- beta-gallia, calcium-lithium pair (Ca_Ga–Li_i), charge +1, spin 1/2, on the Ga site with 6 O at a mean 2.00 Å, about C1 symmetry, nucleus: Li with 4 O at 1.74 to 2.26 Å and 3 Ga at 2.34 to 2.54 Å, part of the defect, 5.21 Å from the atom with the most spin: PBEsol on HSE06 geometries isotropic hyperfine constant a(⁷Li) -0.02 MHz, lithium-7 axial hyperfine parameter (A∥ − a_iso)/2 0.15 MHz, CQ(⁷Li) -0.43 MHz, Voronoi spin population of the atom 0.000 electrons